Computed values

| Compound | Symmetry | Method | Electron effective mass [m_e] |
|---|---|---|---|
| LiNbO3-type ZnSnO3 | R3c | DFT-HSE06 | 0.23 |